RbAgZrSeS2 (Cmcm) was studied in r²SCAN+rVV10, where its calculated density equals 4.78 g/cm³, its energy relative to the most stable decomposition products equals 46 meV per atom and its cohesion energy equals 4.45 eV per atom.
Within r2SCAN meta-GGA, the (023) surface of LuY4Co4Al3 (Cmcm) is found to have a work function Φ of 2.7 eV.